Relaxed structures from a DFT study of SiH3 adsorbed on Si-terminated CoSi2(111) precovered with 2.7 (Cp) per nm²

They can include metastable forms and reference structures, such as a clean host or a free molecule. Learned potentials proposed many of the starting structures, and made any amorphous part.

A slab (C20Co48H23Si97), relaxed in rev-vdW-DF2 with the first 72 atoms held:
188
Lattice="13.1029 0 0 -6.5515 11.3475 0 0 0 27.5" pbc="T T F"
Si 4.368 0 6
Si 10.919 0 6
Si 1.092 1.891 6
Si 7.643 1.891 6
Si -2.184 3.783 6
Si 4.368 3.783 6
Si 1.092 5.674 6
Si 7.643 5.674 6
Si -2.184 7.565 6
Si 4.368 7.565 6
Si -5.46 9.456 6
Si 1.092 9.456 6
Co 2.184 0 6.772
Co 8.735 0 6.772
Co -1.092 1.891 6.772
Co 5.46 1.891 6.772
Co 2.184 3.783 6.772
Co 8.735 3.783 6.772
Co -1.092 5.674 6.772
Co 5.459 5.674 6.772
Co -4.368 7.565 6.772
Co 2.184 7.565 6.772
Co -1.092 9.456 6.772
Co 5.459 9.456 6.772
Si 0 0 7.544
Si 6.551 0 7.544
Si 3.276 1.891 7.544
Si 9.827 1.891 7.544
Si 0 3.783 7.544
Si 6.551 3.783 7.544
Si -3.276 5.674 7.544
Si 3.276 5.674 7.544
Si 0 7.565 7.544
Si 6.551 7.565 7.544
Si -3.276 9.456 7.544
Si 3.276 9.456 7.544
Si 2.184 0 9.088
Si 8.735 0 9.088
Si -1.092 1.891 9.088
Si 5.46 1.891 9.088
Si 2.184 3.783 9.088
Si 8.735 3.783 9.088
Si -1.092 5.674 9.088
Si 5.459 5.674 9.088
Si -4.368 7.565 9.088
Si 2.184 7.565 9.088
Si -1.092 9.456 9.088
Si 5.459 9.456 9.088
Co 0 0 9.861
Co 6.551 0 9.861
Co 3.276 1.891 9.861
Co 9.827 1.891 9.861
Co 0 3.783 9.861
Co 6.551 3.783 9.861
Co -3.276 5.674 9.861
Co 3.276 5.674 9.861
Co 0 7.565 9.861
Co 6.551 7.565 9.861
Co -3.276 9.456 9.861
Co 3.276 9.456 9.861
Si 4.368 0 10.633
Si 10.919 0 10.633
Si 1.092 1.891 10.633
Si 7.643 1.891 10.633
Si -2.184 3.783 10.633
Si 4.368 3.783 10.633
Si 1.092 5.674 10.633
Si 7.643 5.674 10.633
Si -2.184 7.565 10.633
Si 4.368 7.565 10.633
Si -5.46 9.456 10.633
Si 1.092 9.456 10.633
Si 0.037 7.502 12.146
Si 6.553 0.068 12.17
Si 3.3 1.831 12.167
Si 9.827 1.919 12.18
Si 6.581 3.713 12.175
Si -0.044 3.817 12.191
Si 9.844 5.61 12.158
Si 3.261 5.724 12.191
Si 6.543 7.583 12.178
Si 3.334 9.41 12.165
Si -3.335 9.482 12.173
Si -6.506 11.279 12.182
Co 1.131 9.435 12.841
Co 1.092 1.868 12.867
Co 4.375 3.762 12.874
Co 7.657 5.626 12.896
Co -2.177 7.521 12.854
Co 4.409 11.317 12.912
Co 1.079 5.679 13.095
Co 4.395 7.588 13.15
Co -2.184 11.334 13.088
Co 7.68 1.896 13.186
Co 10.891 3.791 13.165
Co 7.625 9.431 13.205
Si -1.055 9.401 13.334
Si 2.201 3.735 13.516
Si 5.485 5.621 13.539
Si 8.769 7.501 13.521
Si 2.231 11.294 13.509
Si -1.064 1.853 13.569
Si 2.146 0.06 13.784
Si 5.428 1.942 13.755
Si -1.139 5.743 13.815
Si 2.159 7.63 13.763
Si 8.694 3.852 13.859
Si 5.428 9.528 13.877
Si -2.272 7.809 15.145
Si 0.928 9.698 15.116
Si 10.84 0.168 15.224
Si 0.979 2.113 15.159
Si 4.188 4.005 15.174
Si 7.524 5.858 15.185
Si 0.864 6.058 15.375
Si 4.18 7.93 15.443
Co -1.307 9.835 15.416
Si 4.137 0.392 15.456
Si 7.48 2.251 15.497
Si 10.704 4.115 15.455
Si 7.414 9.78 15.529
Co 8.574 0.315 15.697
Co 1.967 4.115 15.715
Co -4.525 7.865 15.718
Co 11.835 2.187 15.802
Co 5.276 5.977 15.757
Co 5.296 2.219 16.04
Co 1.988 0.307 16.088
Co 1.966 7.898 16.079
Co -1.261 6.016 16.25
Co 8.567 4.15 16.427
Si -0.119 4.003 16.549
Co 5.242 9.754 16.463
Si 6.396 0.156 16.629
Si 6.278 4.156 16.62
Si 3.102 5.914 16.555
Si -3.458 6.153 16.595
Si 2.928 9.854 16.62
Si -0.169 0.43 16.7
Si 9.729 2.061 16.691
Si 6.468 7.715 16.665
Si -0.288 8.112 16.711
Si -3.319 9.685 16.659
Si 3.031 2.324 16.78
C -0.851 9.104 18.269
C 9.27 3.823 18.369
C 5.112 8.776 18.4
C -2.394 9.329 18.39
C -0.263 10.54 18.384
Si -0.942 5.84 18.539
H 4.091 8.402 18.484
C 9.56 2.37 18.63
C 7.868 4.044 18.602
H 10.024 4.56 18.639
C 6.282 7.861 18.616
C 3.065 2.605 18.723
C 5.526 10.098 18.735
H 4.678 4.214 18.845
H -2.891 8.452 18.828
H 0.758 10.524 18.791
H 7.489 5.025 18.899
H 3.663 1.722 19.005
H 0.407 6.305 19.014
H 4.833 10.904 18.979
H 10.499 2.127 19.143
C 7.326 2.797 19.143
C 3.673 3.898 19.12
H -1.076 4.448 19.113
H 6.083 6.878 19.062
C 8.299 1.847 19.179
H -0.542 8.578 19.194
C 7.312 8.721 19.218
C -2.456 10.554 19.233
C -1.277 11.214 19.241
H 0.987 1.84 19.264
C 6.883 10.013 19.263
C 1.721 2.64 19.35
H -1.939 6.586 19.398
H 8.174 0.822 19.521
H 6.29 2.672 19.45
H -4.81 8.361 19.524
H -5.641 10.867 19.608
H -3.363 10.888 19.74
H 5.463 0.799 19.773
C 2.78 4.6 19.881
C 1.576 3.815 20.031
H 2.939 5.592 20.303
H 0.696 4.125 20.59

A slab (C20Co48H23Si97), relaxed in rev-vdW-DF2 with the first 72 atoms held:
188
Lattice="13.1029 0 0 -6.5515 11.3475 0 0 0 27.5" pbc="T T F"
Si 4.368 0 6
Si 10.919 0 6
Si 1.092 1.891 6
Si 7.643 1.891 6
Si -2.184 3.783 6
Si 4.368 3.783 6
Si 1.092 5.674 6
Si 7.643 5.674 6
Si -2.184 7.565 6
Si 4.368 7.565 6
Si -5.46 9.456 6
Si 1.092 9.456 6
Co 2.184 0 6.772
Co 8.735 0 6.772
Co -1.092 1.891 6.772
Co 5.46 1.891 6.772
Co 2.184 3.783 6.772
Co 8.735 3.783 6.772
Co -1.092 5.674 6.772
Co 5.459 5.674 6.772
Co -4.368 7.565 6.772
Co 2.184 7.565 6.772
Co -1.092 9.456 6.772
Co 5.459 9.456 6.772
Si 0 0 7.544
Si 6.551 0 7.544
Si 3.276 1.891 7.544
Si 9.827 1.891 7.544
Si 0 3.783 7.544
Si 6.551 3.783 7.544
Si -3.276 5.674 7.544
Si 3.276 5.674 7.544
Si 0 7.565 7.544
Si 6.551 7.565 7.544
Si -3.276 9.456 7.544
Si 3.276 9.456 7.544
Si 2.184 0 9.088
Si 8.735 0 9.088
Si -1.092 1.891 9.088
Si 5.46 1.891 9.088
Si 2.184 3.783 9.088
Si 8.735 3.783 9.088
Si -1.092 5.674 9.088
Si 5.459 5.674 9.088
Si -4.368 7.565 9.088
Si 2.184 7.565 9.088
Si -1.092 9.456 9.088
Si 5.459 9.456 9.088
Co 0 0 9.861
Co 6.551 0 9.861
Co 3.276 1.891 9.861
Co 9.827 1.891 9.861
Co 0 3.783 9.861
Co 6.551 3.783 9.861
Co -3.276 5.674 9.861
Co 3.276 5.674 9.861
Co 0 7.565 9.861
Co 6.551 7.565 9.861
Co -3.276 9.456 9.861
Co 3.276 9.456 9.861
Si 4.368 0 10.633
Si 10.919 0 10.633
Si 1.092 1.891 10.633
Si 7.643 1.891 10.633
Si -2.184 3.783 10.633
Si 4.368 3.783 10.633
Si 1.092 5.674 10.633
Si 7.643 5.674 10.633
Si -2.184 7.565 10.633
Si 4.368 7.565 10.633
Si -5.46 9.456 10.633
Si 1.092 9.456 10.633
Si 6.552 0.013 12.18
Si 13.078 0.007 12.174
Si 3.26 1.896 12.185
Si 9.826 1.897 12.18
Si -0.015 3.787 12.171
Si 6.571 3.765 12.176
Si -3.27 5.668 12.169
Si 3.275 5.665 12.162
Si 6.566 7.545 12.186
Si 0.008 7.58 12.186
Si -3.282 9.458 12.163
Si 3.279 9.458 12.176
Co 4.361 0.005 12.932
Co 4.373 3.774 12.943
Co -2.185 7.571 12.947
Co 4.372 7.558 12.926
Co 1.106 9.486 12.943
Co 7.633 9.456 12.944
Co 1.075 1.897 12.952
Co 7.656 1.876 12.979
Co -2.19 3.791 12.962
Co 1.093 5.674 12.951
Co 7.661 5.651 12.98
Co 4.342 11.344 12.959
Si 2.174 0.002 13.642
Si 5.461 5.667 13.638
Si 5.461 1.892 13.692
Si 11.998 1.892 13.707
Si 2.18 3.783 13.664
Si -1.094 5.679 13.689
Si -4.365 7.563 13.654
Si 2.186 7.576 13.663
Si -1.087 9.467 13.667
Si 5.455 9.452 13.678
Si 8.738 0.006 13.791
Si 8.745 3.767 13.756
Si 4.345 0.003 15.249
Si 4.362 7.543 15.239
Si 1.024 1.921 15.285
Si 7.635 1.893 15.292
Si -2.17 3.826 15.285
Si 4.349 3.805 15.275
Si 7.709 5.601 15.32
Si 1.1 5.71 15.286
Si -2.162 7.602 15.28
Si -5.437 9.46 15.276
Si 1.108 9.504 15.251
Si 4.366 11.323 15.262
Co 2.164 0.03 15.902
Co 2.171 3.809 15.935
Co 5.482 5.673 15.893
Co -4.348 7.571 15.914
Co 2.179 7.613 15.932
Co -1.066 9.49 15.94
Co 5.457 1.902 15.982
Co 11.951 1.894 16.021
Co -1.087 5.702 15.971
Co 5.458 9.441 15.966
Co 8.796 3.692 16.149
Co 8.74 0.006 16.247
Si 9.87 1.847 16.645
Si 3.258 1.919 16.576
Si 0.008 7.592 16.646
Si 6.571 7.556 16.561
Si 6.482 0.009 16.669
Si 0.015 3.818 16.738
Si 6.503 3.8 16.739
Si 3.278 5.729 16.722
Si 3.31 9.401 16.665
Si -3.248 9.488 16.724
Si 6.567 11.311 16.695
Si -3.254 5.732 16.756
C 11.726 1.866 18.128
C 8.765 3.779 18.235
C 12.556 0.608 18.472
C -0.496 3.081 18.512
C 7.263 3.87 18.557
C 9.371 5.151 18.581
Si 2.027 11.175 18.573
C 3.349 5.736 18.693
C -3.336 9.546 18.702
H 10.814 1.854 18.761
H 9.227 2.974 18.825
H 3.884 4.79 18.894
H -4.413 9.376 18.877
H 5.423 11.142 18.931
H 3.324 0.461 18.96
H -1.034 3.882 19.045
H 5.029 7.257 18.989
H 1.271 9.963 19.039
H 6.859 3.005 19.106
H 1.2 5.069 19.075
H -2.501 7.46 19.128
H -2.808 5.115 19.183
C 7.106 5.184 19.217
C 1.973 5.811 19.248
C 8.256 5.896 19.218
C 4.003 6.969 19.205
C -2.788 10.839 19.179
H 7.894 0.987 19.258
C 0.578 1.127 19.276
C 0.621 2.477 19.285
C -2.408 8.534 19.27
H 3.339 11.086 19.316
H 6.162 5.529 19.637
H 8.367 6.898 19.634
H 1.302 0.477 19.767
H 1.392 3.066 19.783
C 3.098 7.685 19.931
C -1.409 9.18 19.937
C -1.638 10.607 19.875
C 1.841 6.966 19.958
H 5.559 0.019 20.314
H 3.281 8.649 20.405
H -0.559 8.712 20.427
H 0.938 7.297 20.466

A slab (C20Co48H23Si97), relaxed in rev-vdW-DF2 with the first 72 atoms held:
188
Lattice="13.1029 0 0 -6.5515 11.3475 0 0 0 27.5" pbc="T T F"
Si 4.368 0 6
Si 10.919 0 6
Si 1.092 1.891 6
Si 7.643 1.891 6
Si -2.184 3.783 6
Si 4.368 3.783 6
Si 1.092 5.674 6
Si 7.643 5.674 6
Si -2.184 7.565 6
Si 4.368 7.565 6
Si -5.46 9.456 6
Si 1.092 9.456 6
Co 2.184 0 6.772
Co 8.735 0 6.772
Co -1.092 1.891 6.772
Co 5.46 1.891 6.772
Co 2.184 3.783 6.772
Co 8.735 3.783 6.772
Co -1.092 5.674 6.772
Co 5.459 5.674 6.772
Co -4.368 7.565 6.772
Co 2.184 7.565 6.772
Co -1.092 9.456 6.772
Co 5.459 9.456 6.772
Si 0 0 7.544
Si 6.551 0 7.544
Si 3.276 1.891 7.544
Si 9.827 1.891 7.544
Si 0 3.783 7.544
Si 6.551 3.783 7.544
Si -3.276 5.674 7.544
Si 3.276 5.674 7.544
Si 0 7.565 7.544
Si 6.551 7.565 7.544
Si -3.276 9.456 7.544
Si 3.276 9.456 7.544
Si 2.184 0 9.088
Si 8.735 0 9.088
Si -1.092 1.891 9.088
Si 5.46 1.891 9.088
Si 2.184 3.783 9.088
Si 8.735 3.783 9.088
Si -1.092 5.674 9.088
Si 5.459 5.674 9.088
Si -4.368 7.565 9.088
Si 2.184 7.565 9.088
Si -1.092 9.456 9.088
Si 5.459 9.456 9.088
Co 0 0 9.861
Co 6.551 0 9.861
Co 3.276 1.891 9.861
Co 9.827 1.891 9.861
Co 0 3.783 9.861
Co 6.551 3.783 9.861
Co -3.276 5.674 9.861
Co 3.276 5.674 9.861
Co 0 7.565 9.861
Co 6.551 7.565 9.861
Co -3.276 9.456 9.861
Co 3.276 9.456 9.861
Si 4.368 0 10.633
Si 10.919 0 10.633
Si 1.092 1.891 10.633
Si 7.643 1.891 10.633
Si -2.184 3.783 10.633
Si 4.368 3.783 10.633
Si 1.092 5.674 10.633
Si 7.643 5.674 10.633
Si -2.184 7.565 10.633
Si 4.368 7.565 10.633
Si -5.46 9.456 10.633
Si 1.092 9.456 10.633
Si -0.008 0.021 12.179
Si 3.267 1.89 12.173
Si 9.828 1.896 12.172
Si 0.008 3.792 12.178
Si 6.539 3.766 12.179
Si -3.283 5.692 12.167
Si 3.29 5.67 12.18
Si 0.021 7.57 12.182
Si 6.562 7.567 12.169
Si -3.282 9.446 12.168
Si 3.278 9.47 12.178
Si 0.005 11.341 12.173
Co -2.186 3.795 12.902
Co 4.373 7.574 12.909
Co 7.637 9.462 12.949
Co -2.186 11.338 12.917
Co 10.896 0.018 12.966
Co 1.099 1.924 12.994
Co 7.661 1.865 12.954
Co 4.335 3.775 12.998
Co 1.121 5.656 12.97
Co 7.637 5.67 12.95
Co -2.175 7.57 12.963
Co 1.113 9.477 12.971
Si -4.367 11.346 13.645
Si -1.098 1.909 13.686
Si 5.459 1.875 13.651
Si 8.732 3.787 13.681
Si -1.085 5.68 13.655
Si 5.459 5.676 13.663
Si 2.2 7.571 13.692
Si 8.732 7.567 13.678
Si -1.085 9.46 13.706
Si 5.461 9.467 13.693
Si 8.741 0.004 13.804
Si 2.182 3.785 13.831
Si 7.668 1.896 15.248
Si -2.199 3.848 15.176
Si 4.423 7.559 15.193
Si -2.205 11.315 15.222
Si 10.926 0.003 15.265
Si 1.113 1.943 15.326
Si 4.31 3.748 15.344
Si 7.68 5.638 15.298
Si 1.137 5.673 15.286
Si -2.163 7.651 15.314
Si 1.101 9.461 15.272
Si 7.584 9.451 15.298
Co 2.167 0.01 15.899
Co 5.481 1.868 15.911
Co 5.46 5.644 15.932
Co -1.065 5.727 15.921
Co -4.37 7.573 15.941
Co 11.981 1.924 15.968
Co 8.775 3.753 15.989
Co 2.232 7.586 15.984
Co -1.046 9.52 16.045
Co 5.406 9.452 16.01
Co 8.754 0.01 16.285
Co 2.153 3.796 16.342
Si 6.526 0.044 16.625
Si -0.145 3.827 16.581
Si 3.33 5.752 16.63
Si 0.015 0.041 16.7
Si 3.344 1.779 16.736
Si 9.863 1.947 16.655
Si 6.52 3.774 16.716
Si -3.229 5.738 16.729
Si 0.051 7.547 16.735
Si 6.576 7.505 16.733
Si 3.298 9.42 16.66
Si -3.338 9.477 16.739
C 9.014 3.431 18.08
C 5.083 9.443 18.102
C -0.921 9.752 18.128
C 1.973 3.042 18.326
C 7.508 3.575 18.422
C 5.977 10.663 18.448
H 0.943 2.725 18.515
C 2.438 4.389 18.534
C 9.668 4.776 18.461
C 5.9 8.192 18.477
C -0.302 8.386 18.491
C -2.409 9.664 18.493
Si 2.191 11.332 18.596
C 3.096 2.112 18.674
H 9.44 2.649 18.748
H 1.752 5.216 18.738
H 4.178 9.474 18.747
H -0.438 10.553 18.726
H 11.975 0.139 18.926
H 7.094 2.657 18.864
H -2.421 4.684 18.878
H 5.307 7.378 18.922
H 0.68 8.455 18.985
H -2.817 10.568 18.97
C 3.766 4.29 19.142
H 2.856 1.178 19.195
C 4.141 2.982 19.228
H 9.996 0.482 19.278
H 7.681 0.812 19.287
C 7.469 4.767 19.3
C 8.657 5.408 19.337
C -1.358 7.708 19.272
C -2.506 8.422 19.29
C 6.997 8.729 19.311
H 1.995 9.991 19.264
C 7.058 10.079 19.274
H 4.364 5.151 19.439
H 5.095 2.613 19.603
H -1.219 6.729 19.735
H 6.568 5.096 19.819
H -3.425 8.12 19.782
H 7.69 8.081 19.842
H -5.281 10.684 19.766
H 8.857 6.314 19.903

A slab (C20Co48H20Si96), relaxed in rev-vdW-DF2 with the first 72 atoms held:
184
Lattice="13.1029 0 0 -6.5515 11.3475 0 0 0 27.5" pbc="T T F"
Si 4.368 0 6
Si 10.919 0 6
Si 1.092 1.891 6
Si 7.643 1.891 6
Si -2.184 3.783 6
Si 4.368 3.783 6
Si 1.092 5.674 6
Si 7.643 5.674 6
Si -2.184 7.565 6
Si 4.368 7.565 6
Si -5.46 9.456 6
Si 1.092 9.456 6
Co 2.184 0 6.772
Co 8.735 0 6.772
Co -1.092 1.891 6.772
Co 5.46 1.891 6.772
Co 2.184 3.783 6.772
Co 8.735 3.783 6.772
Co -1.092 5.674 6.772
Co 5.459 5.674 6.772
Co -4.368 7.565 6.772
Co 2.184 7.565 6.772
Co -1.092 9.456 6.772
Co 5.459 9.456 6.772
Si 0 0 7.544
Si 6.551 0 7.544
Si 3.276 1.891 7.544
Si 9.827 1.891 7.544
Si 0 3.783 7.544
Si 6.551 3.783 7.544
Si -3.276 5.674 7.544
Si 3.276 5.674 7.544
Si 0 7.565 7.544
Si 6.551 7.565 7.544
Si -3.276 9.456 7.544
Si 3.276 9.456 7.544
Si 2.184 0 9.088
Si 8.735 0 9.088
Si -1.092 1.891 9.088
Si 5.46 1.891 9.088
Si 2.184 3.783 9.088
Si 8.735 3.783 9.088
Si -1.092 5.674 9.088
Si 5.459 5.674 9.088
Si -4.368 7.565 9.088
Si 2.184 7.565 9.088
Si -1.092 9.456 9.088
Si 5.459 9.456 9.088
Co 0 0 9.861
Co 6.551 0 9.861
Co 3.276 1.891 9.861
Co 9.827 1.891 9.861
Co 0 3.783 9.861
Co 6.551 3.783 9.861
Co -3.276 5.674 9.861
Co 3.276 5.674 9.861
Co 0 7.565 9.861
Co 6.551 7.565 9.861
Co -3.276 9.456 9.861
Co 3.276 9.456 9.861
Si 4.368 0 10.633
Si 10.919 0 10.633
Si 1.092 1.891 10.633
Si 7.643 1.891 10.633
Si -2.184 3.783 10.633
Si 4.368 3.783 10.633
Si 1.092 5.674 10.633
Si 7.643 5.674 10.633
Si -2.184 7.565 10.633
Si 4.368 7.565 10.633
Si -5.46 9.456 10.633
Si 1.092 9.456 10.633
Si 6.55 0.071 12.175
Si 3.308 1.829 12.166
Si 9.815 1.912 12.178
Si 6.592 3.708 12.178
Si -0.046 3.816 12.191
Si 9.847 5.6 12.166
Si 3.27 5.727 12.189
Si 0.042 7.49 12.157
Si 6.539 7.583 12.177
Si 3.328 9.4 12.167
Si -3.339 9.492 12.174
Si 6.592 11.273 12.179
Co -2.182 7.525 12.842
Co 1.124 9.434 12.844
Co 1.094 1.861 12.861
Co 4.391 3.76 12.862
Co 7.66 5.627 12.905
Co 4.398 11.31 12.906
Co 1.096 5.669 13.124
Co -2.184 11.341 13.095
Co 7.672 1.897 13.218
Co 10.887 3.771 13.17
Co 4.396 7.585 13.169
Co 7.619 9.434 13.218
Si -1.062 9.403 13.332
Si -1.062 1.84 13.541
Si 2.217 3.724 13.466
Si 5.49 5.62 13.537
Si 8.764 7.504 13.506
Si 2.223 11.292 13.506
Si 2.145 0.064 13.79
Si 5.421 1.953 13.789
Si -1.14 5.736 13.775
Si 2.156 7.639 13.774
Si 8.687 3.851 13.871
Si 5.42 9.533 13.874
Si -2.31 7.841 15.123
Si 0.913 9.704 15.125
Si 10.818 0.183 15.214
Si 0.967 2.15 15.159
Si 4.201 4.019 15.158
Si 7.534 5.851 15.213
Si 0.845 6.093 15.41
Co -1.32 9.854 15.413
Si 4.125 0.409 15.46
Si 7.452 2.279 15.535
Si 10.667 4.145 15.456
Si 4.174 7.959 15.454
Si 7.395 9.812 15.538
Co 1.966 4.158 15.624
Co 8.546 0.338 15.684
Co 5.27 6 15.747
Co 8.539 7.899 15.683
Co -1.281 2.219 15.751
Co 1.974 0.341 16.096
Co 5.263 2.24 16.093
Co -1.299 6.036 16.097
Co 1.968 7.922 16.094
Si -0.13 4.066 16.531
Co 8.561 4.151 16.477
Si 3.095 5.927 16.527
Co 5.222 9.787 16.474
Si 6.379 0.166 16.635
Si -3.467 6.212 16.636
Si -3.332 9.689 16.636
Si 2.906 9.889 16.632
Si -0.198 0.465 16.679
Si 9.725 2.067 16.665
Si 6.246 4.185 16.674
Si 6.452 7.742 16.662
Si -0.312 8.105 16.706
Si 2.991 2.385 16.772
C -0.881 9.088 18.276
C 9.495 3.753 18.403
C 5.1 8.776 18.404
C -2.422 9.307 18.382
C -0.303 10.534 18.381
H 10.338 4.441 18.47
H 4.085 8.386 18.468
C 9.683 2.28 18.619
C 6.285 7.88 18.617
C 2.771 2.757 18.742
C 8.149 4.077 18.74
C 5.489 10.103 18.741
H -2.929 8.433 18.813
H 0.708 10.537 18.812
H 0.604 2.119 18.986
H 4.425 4.297 18.987
H 7.816 5.084 18.989
H 4.781 10.895 18.988
H 3.279 1.865 19.138
H 10.629 1.943 19.061
C 1.341 2.916 19.067
C 3.363 4.068 19.069
H 6.108 6.891 19.057
C 8.416 1.837 19.22
H -0.569 8.549 19.194
C 7.3 8.758 19.218
C -2.512 10.557 19.185
C -1.341 11.235 19.184
C 7.527 2.869 19.267
C 6.847 10.042 19.267
H 8.221 0.811 19.526
C 1.111 4.213 19.462
C 2.364 4.927 19.462
H -4.815 8.418 19.522
H 5.371 0.862 19.649
H 6.496 2.812 19.612
H -5.694 10.909 19.611
H 0.146 4.64 19.733
H 2.489 5.975 19.734
H -3.436 10.904 19.651
